LAK predicts that Zr2MgIn in Pmmm has a N(E) within ~0.2 eV of EF of 0.730 states/eV per atom and an average vF of 3.406 10⁵ m/s.

DFT-LDA gives Ba₂AgSi in #160 a N(E) within ~0.2 eV of EF of 0.648 states/eV per atom and an average vF of 3.025 10⁵ m/s.

HSE12s predicts that MoIr₅ in #65 (pressurized to 12 GPa) has a N(E) within ~0.2 eV of EF of 0.474 states/eV per atom.

GGA-PBEsol gives Sc2IrAg in P4/mmm a N(E) within ~0.2 eV of EF of 0.653 states/eV per atom, an average vF of 3.774 10⁵ m/s, a GH of 37.68 GPa, an E_VRH of 102.2 GPa, a C11 of 158.2 GPa and a C12 of 101.9 GPa.

SCAN predicts that MgLaCu2Ge2 in P-3m1 has a N(E) within ~0.2 eV of EF of 0.360 states/eV per atom.

GGA-PBEsol predicts that CuAl2-type Ta₂Ni (in the Ta₂Si lattice) has a N(E) within ~0.2 eV of EF of 1.104 states/eV per atom.

WC predicts that RhSn in #194 has a N(E) within ~0.2 eV of EF of 0.382 states/eV per atom and an average vF of 7.563 10⁵ m/s.

AM05 gives ScZn3 in P63/mmc a N(E) within ~0.2 eV of EF of 0.477 states/eV per atom.